| compound | space group | theory | result |
|---|---|---|---|
| A-site-ordered spinel LiGaCr4S8 | - | HSE | theoretical E_g^dir 2.13 eV |
| yttrium gold antimonide (Y3Au3Sb4) | I-43d, No. 220 | r²SCAN | principal EFG component V_zz at the Y site 2.64 ×10²¹ V/m²; Y quadrupolar asymmetry parameter η_Q 0.00; principal EFG component V_zz at the Sb site -23.3 ×10²¹ V/m²; Sb quadrupolar asymmetry parameter η_Q 0.00; magnitude of the Sb quadrupole coupling constant 306 MHz; highest ν_NQR(Sb) 91.7 MHz |
| scandium nickel copper carbide (Sc2NiCuC) | P4/mmm, No. 123 | r²SCAN | abs. cross section per particle volume (small sphere in water, 400–700 nm) 20 μm²/μm³; abs. cross section per particle volume (small sphere in water, 700–1350 nm) 8.6 μm²/μm³ |
| CoScO3 perovskite | - | r²SCAN+U | E_hull 46 meV/atom; mass density 5.45 g/cc |